First-principles data

Calculations on an Al substitutional on B (site 3 of 5) in monoclinic B$_5$N$_3$As$_2$ (Cm) (6.67% Al) with PBEsol yield a D(E) averaged from about 0.4 eV below to about 0.4 eV above E$_F$ of 0.094 states/eV per atom. Calculations on a Ga substitutional on Al (next to 6 Al and 6 Cu) in rhombohedral NiCu$_2$Al$_2$ (R3m) (1 in 14) with PBEsol yield a D(E) averaged from about 0.4 eV below to about 0.4 eV above E$_F$ of 0.495 states/eV per atom. Calculations on a neutral Ir antisite on the Pd site (4-fold site) in tetragonal Ca$_2$IrPd$_3$Ga$_4$ (P$\bar{4}$m2) (30-atom cell) with r2SCAN+SOC yield a D(E) averaged from about 0.4 eV below to about 0.4 eV above E$_F$ of 0.389 states/eV per atom. Calculations on hexagonal ZrNb$_2$N$_3$ (P$\bar{6}$m2) with r²SCAN yield a D(E) averaged from about 0.4 eV below to about 0.4 eV above E$_F$ of 0.295 states/eV per atom. Calculations on Ca3Au2Ga7 (C2/m) with HSE12 yield a D(E) averaged from about 0.4 eV below to about 0.4 eV above E$_F$ of 0.274 states/eV per atom. With BEEF-vdW, we obtain for a Mg substitutional on In in rhombohedral AuAg$_3$In (R3m) (1 in 7) a D(E) averaged from about 0.4 eV below to about 0.4 eV above E$_F$ of 0.312 states/eV per atom. With PBEsol, we obtain for a neutral Ir-on-Mo antisite in MoIr2Co (Cmcm) (32-atom cell) a D(E) averaged from about 0.4 eV below to about 0.4 eV above E$_F$ of 0.942 states/eV per atom, a spin polarisation of the electronic states near the Fermi level of 0.32 %, a total magnetization of the cell of 0.491 μ_B and a largest single-site spin moment (m$_{max}$) of 0.285 μ_B. Calculations on C substituting for N in Hf6NO (R-3) (1 in 4) with PBEsol yield a D(E) averaged from about 0.4 eV below to about 0.4 eV above E$_F$ of 0.586 states/eV per atom. With LDA, we obtain for a Sb substitutional on Sn in cubic Ti$_3$Sn (Pm$\bar{3}$m) (1 in 8) a D(E) averaged from about 0.4 eV below to about 0.4 eV above E$_F$ of 1.542 states/eV per atom. With PBEsol, we obtain for tetragonal Nb$_8$N (P4$_2$/mnm) a D(E) averaged from about 0.4 eV below to about 0.4 eV above E$_F$ of 0.877 states/eV per atom. Calculations on a Si substitutional on Pd in 1T-PdTe$_2$ (1 in 9) with r2SCAN+D3(BJ)-ATM+SOC yield a D(E) averaged from about 0.4 eV below to about 0.4 eV above E$_F$ of 0.432 states/eV per atom. With AM05, we obtain for an As substitutional on Te (site 4 of 4) in a sheet of ZrTiSe$_2$Te$_2$ (1 in 12) a D(E) averaged from about 0.4 eV below to about 0.4 eV above E$_F$ of 0.302 states/eV per atom. Calculations on a Sn substitutional on In (next to 12 Cu, 3 Hf and 1 In) in monoclinic HfCu$_8$In$_3$ (Cm) (1 in 9) with HSE06 yield a D(E) averaged from about 0.4 eV below to about 0.4 eV above E$_F$ of 0.246 states/eV per atom. Calculations on a Rh substitutional on Co (site 2 of 3) in trigonal Co$_3$Pd$_5$Ni$_2$ (P3m1) (11.1% Rh) with r²SCAN yield a D(E) averaged from about 0.4 eV below to about 0.4 eV above E$_F$ of 1.059 states/eV per atom, a spin polarisation of the electronic states near the Fermi level of -63.43 %, a total magnetization of the cell of 26.67 μ_B and a largest single-site spin moment (m$_{max}$) of 2.215 μ_B. With r²SCAN, we obtain for a H substitutional on O in rhombohedral V$_2$O$_3$ (16.7% H) (remark: doubtful: the average over energy may be far from the value at the Fermi level itself, and can even change the other way) a D(E) averaged from about 0.4 eV below to about 0.4 eV above E$_F$ of 0.350 states/eV per atom. Calculations on an Ag substitutional on Ru (14-fold site) in tetragonal NbRu$_2$RhAl$_2$ (P4mm) (1 in 8) with r2SCAN+rVV10 yield a D(E) averaged from about 0.4 eV below to about 0.4 eV above E$_F$ of 0.522 states/eV per atom. Calculations on a Mo substitutional on W in hexagonal W$_2$Cr$_2$CN$_3$ (P$\bar{6}$m2) (25% Mo) with AM05 yield a D(E) averaged from about 0.4 eV below to about 0.4 eV above E$_F$ of 0.574 states/eV per atom. With HISS, we obtain for a W substitutional on Nb (3-fold site) in trigonal Nb$_2$CuCS$_2$ (P3m1) (1 in 8) a D(E) averaged from about 0.4 eV below to about 0.4 eV above E$_F$ of 0.187 states/eV per atom. With AM05, we obtain for an In substitutional on Al in tetragonal MgZnGaAl$_2$ (I4mm) (1 in 10) a D(E) averaged from about 0.4 eV below to about 0.4 eV above E$_F$ of 0.241 states/eV per atom. Calculations on La substituting for Er in ErS (Fm-3m) (1 in 16) with PBEsol (remark: not the ground state; doubtful) yield a D(E) averaged from about 0.4 eV below to about 0.4 eV above E$_F$ of 2.607 states/eV per atom and a total magnetization of the cell of 34.25 μ_B. Calculations on a Mn substitutional on Ni in cubic NbNi$_2$ (Fd$\bar{3}$m) (1 in 16) with v2-sregTM yield a D(E) averaged from about 0.4 eV below to about 0.4 eV above E$_F$ of 1.270 states/eV per atom, a spin polarisation of the electronic states near the Fermi level of 4.11 %, a total magnetization of the cell of 9.849 μ_B and a largest single-site spin moment (m$_{max}$) of 2.425 μ_B. With r2SCAN+rVV10, we obtain for Y8As4PSe3 (R-3m) a D(E) averaged from about 0.4 eV below to about 0.4 eV above E$_F$ of 0.281 states/eV per atom. With HSE06, we obtain for HfMoN (P4/nmm) a D(E) averaged from about 0.4 eV below to about 0.4 eV above E$_F$ of 0.300 states/eV per atom. With GFN1-xTB (tight binding), we obtain for hexagonal TiO (P$\bar{6}$2m) a D(E) averaged from about 0.4 eV below to about 0.4 eV above E$_F$ of 1.364 states/eV per atom. With PBEsol, we obtain for monoclinic CuZnF$_5$ (C2/c) (remark: not the ground state; doubtful: the moment doesn't fit the electron count, so bands are partly filled on this k-mesh) a D(E) averaged from about 0.4 eV below to about 0.4 eV above E$_F$ of 0.294 states/eV per atom, a spin polarisation of the electronic states near the Fermi level of 22.50 % and a largest single-site spin moment (m$_{max}$) of 0.833 μ_B. Calculations on a neutral Pd antisite on the Sr site in monoclinic SrPd$_3$P (C2/m) (30-atom cell) with HSE06 yield a D(E) averaged from about 0.4 eV below to about 0.4 eV above E$_F$ of 0.369 states/eV per atom. Calculations on a neutral Bi-on-Sn antisite in LaSnBi2 (P4/mmm) (32-atom cell) with WC yield a D(E) averaged from about 0.4 eV below to about 0.4 eV above E$_F$ of 0.619 states/eV per atom. With PBEsol, we obtain for a Cd substitutional on Hg in monoclinic CuHgF$_5$ (C2/m) (1 in 4) a D(E) averaged from about 0.4 eV below to about 0.4 eV above E$_F$ of 0.208 states/eV per atom, a total magnetization of the cell of 0.007 μ_B and a largest single-site spin moment (m$_{max}$) of 0.868 μ_B. Calculations on a Zn substitutional on Ag in rhombohedral Au$_3$AgSn$_3$ (R$\bar{3}$) (1 in 4) with HSE06 yield a D(E) averaged from about 0.4 eV below to about 0.4 eV above E$_F$ of 0.320 states/eV per atom. Calculations on a neutral Al vacancy (next to 10 Al and 2 Au) in cubic AuAl$_7$ (Fm$\bar{3}$m) (64-atom cell) with PBEsol (remark: doubtful) yield a D(E) averaged from about 0.4 eV below to about 0.4 eV above E$_F$ of 0.409 states/eV per atom. Calculations on Ta3Cr8Ga (P3m1) with HSE06 yield a D(E) averaged from about 0.4 eV below to about 0.4 eV above E$_F$ of 0.448 states/eV per atom. With vdW-DF-C09, we obtain for a neutral Zr vacancy (17-fold site) in trigonal Zr$_5$Sb$_3$S (P$\bar{3}$1m) (54-atom cell) a D(E) averaged from about 0.4 eV below to about 0.4 eV above E$_F$ of 0.566 states/eV per atom.